First-principles data

compound	symmetry	theory	valence spin splitting [meV]
trigonal W2MoSe4S2	P3m1, No. 156	r2SCAN with spin–orbit coupling	480
hexagonal WMoSe3S	P-6m2, No. 187	r2SCAN with spin–orbit coupling	490